| crystal | system | functional | remark | ALD window start temperature (temperature scan 50 to 400 °C) [°C] |
|---|---|---|---|---|
| thermal Rh ALD on Rh(100) (Rh(hfac)(CO)$_{2}$/purge/H$_{2}$/purge) | doses: 10 Pa for 2 s then 100 Pa for 10 s, with 5 s purges, hfac: hexafluoroacetylacetonate | a mean-field microkinetic model on rev-vdW-DF2 (worse than guessing on published processes) | this model missed its lab check; the model has no sink for the precursor's carbon, so any that stays limits growth; rests on which adsorbates are assumed to crowd each other; the precursor may go on decomposing, so the real window may end far lower; the film may be impure | 200 |